DFT results

We ran hybrid DFT (HSE06) on Gd<sub>3</sub>HfO (P-4m2) and found that its density of electronic states g(E) within roughly 0.4 eV on either side of the Fermi level is 0.600 states/eV per atom and its highest spin magnetic moment among all atomic sites is 7.149 μ_B.